DFT results

PBE run on B2MgO6Zr (space group R-3, #148), -0.75% biaxial strain in the (0001) plane finished: V/N = 10.2 Å³ per atom
r2SCAN+rVV10 run on Ge4SSe2Te (space group Pm, #6), +2% biaxial strain in the (001) plane finished: directional harmonic mean hole mass ⟨1/mh*⟩⁻¹ = 0.470 m_e
rev-vdW-DF2 run on SnSeTe (space group P3m1), on the lattice of PtSeTe finished: bulk elastic modulus = 122 GPa
r2SCAN+D3(BJ) run on ordered WS0.5Se1.5 (space group C2/m, #12), +1.5% shear strain between [010] and [100] (remark: doubtful) finished: CBM effective mass = 0.51 m_e
GLLB-SC run on orthorhombic germanium(II) sulfide (space group Pnma, #62) finished: CBM effective mass = 0.28 m_e
LDA run on Cd5SSe2Te2 (space group Imm2) finished: formation energy from the elements = -0.37 eV/atom
WC run on calcium titanium trioxide (CaTiO3) (space group Amm2, #38) (remark: doubtful: it includes the strain energy of another functional's geometry) finished: formation energy from the elements = -3.20 eV/atom; vs observed: CaTiO3 (Pnma): formation enthalpy -1660.6 kJ/mol, or -3.4422 eV/atom (298 K)
PBE run on CoAg (space group P-6m2) finished: formation energy from the elements = 0.44 eV/atom
r²SCAN run on AlCr2O6V (space group R3, #146) (remark: not the ground state) finished: magnetic moment per atom = 0.80 μB per atom
LDA run on Al6As5P (space group Pm, #6), -3% biaxial strain in the (001) plane finished: CBM effective mass = 0.30 m_e
PBE run on potassium bromide (KBr), two-dimensional crystal finished: E_vac − E_CBM = 1.61 eV
LDA run on AlCN2Ta2 (space group Pm, #6) (remark: doubtful: it includes the strain energy of another functional's geometry) finished: formation energy from the elements = -0.69 eV/atom
PBEsol run on ordered CdS0.5Se0.5 (space group P-4m2, #115) finished: V/N = 26.5 Å³ per atom
PBEsol run on Fe2NiPt (space group Pmmm, #47), +1.2% uniaxial strain along [010] finished: V/N = 12.2 Å³ per atom
PBEsol run on hcp platinum (space group P63/mmc, #194), +4.5% biaxial strain in the (0001) plane finished: lowest optical-branch frequency at the BZ center (negative for an imaginary mode) = 65.88 cm^-1
PBE run on H6LiNaSi (space group F-43m, #216) finished: V/N = 9.8 Å³ per atom